| Formula | Space group | System | lab value | Method | Remark | Result |
|---|---|---|---|---|---|---|
| Lu₆AsS₄ | Cmcm, orthorhombic | - | - | DFT-r2SCAN | - | E_f -1.8 eV/atom |
| C₄N₅Se₃ | P-1, triclinic | -1% biaxial strain parallel to (001) | - | DFT (LDA) | doubtful: the average over energy may be far from the value at the Fermi level itself, and can even change the other way | electronic DOS in a window of about ±0.4 eV centered on the Fermi energy 0.187 states/eV per atom |
| ZnCd₃Mg₂Se₆ | P2/m, monoclinic | - | - | SevenNet-0 (machine-learned potential) | without LO-TO splitting | ω_max(Γ) 260 cm^-1 |
| Ga₂BN₃ | Imm2, orthorhombic | - | - | BLYP | - | me* 0.30 m0 |
| HfBa₂Se₄ | P2₁/m, monoclinic | +3.38% [100]/[010] shear strain | - | DFT-HSE06 | doubtful | directionally averaged hole effective mass (harmonic mean) 1.419 m0 |
| NiZr₄ | I4/mmm, tetragonal | - | - | PBEsol+DMFT | - | largest long-lived d-shell local moment in the paramagnetic state 0.121 μ_B; maximum instantaneous local moment of a d shell 1.042 μ_B; QP mass enhancement 1.067 |
| Sn₃O₄ | P2₁/c, monoclinic | +1.5% [001] uniaxial strain | - | rev-vdW-DF2 | - | directionally averaged hole effective mass (harmonic mean) 2.325 m0; E_strained − E_unstrained 0.810 meV atom⁻¹; σ (uniaxial, tension positive) 1.146 GPa |
| Cd₃MgS₂Se₂ | R3m, rhombohedral | - | - | DFT-PBEsol | - | E_f -0.8 eV/atom |
| Al₆Zn₄TiHf | I-42m, tetragonal | - | - | DFT-r2SCAN | - | V/N 17 Å³ per atom |
| Co2Fe3Ni2 | R3m | - | - | SevenNet-l3i5 (machine-learned potential) | - | V/N 11 Å³ per atom |
| Bi₂RhIrBa₂F₂ | P-4m2, tetragonal | - | - | DFT-r2SCAN | - | calculated electronic band gap 0.0 eV |
| NiPt₂W₃ | P4/mmm, tetragonal | - | - | DFT-r2SCAN | - | bulk modulus 308 GPa |
| Bi₂NdO₄Cl | P4/mmm, tetragonal | - | - | DFT-PBEsol | - | spin polarization near EF 97.27 %; maximum local spin moment 2.762 μ_B |
| WC-type TaC | - | - | TaC (Fm-3m): bulk modulus = 330 GPa (298 K, isothermal) | DFT-HSE06 | - | bulk modulus 315 GPa |
| Sn₃Ge₂ | Cm, monoclinic | +1.2% [100]/[010] shear strain | - | HSEsol | - | electronic DOS in a window of about ±0.2 eV centered on the Fermi energy 0.368 states/eV per atom |
| RbKCuP | P21/m | - | - | DFT-PBEsol | - | E_f -0.3 eV/atom |